DFT results

A neutral Al_Sb center (next to 3 Al and 1 In) in In₃Al₄As₅Sb₂ (space group Cm, monoclinic) (42-atom cell, from the pure elements) was studied in r2SCAN meta-GGA (remark: doubtful), where its defect formation enthalpy ΔH_f equals 2.53 eV.
A neutral V_Pt center in Ti₃PtSi₄ (space group Pm, monoclinic) (32-atom cell, from the pure elements) was studied in HSE06 hybrid DFT (remark: doubtful: it includes the strain energy of another functional's geometry), where its defect formation enthalpy ΔH_f equals 1.79 eV.